Simulation summary

PdSrAs (P-6m2) / SOGGA / volume per atom: 23 Å³/atom
C8H26Al2N4 (P-1), at 4.5 GPa / HSE06+D3 / computed band-gap energy: 5.2 eV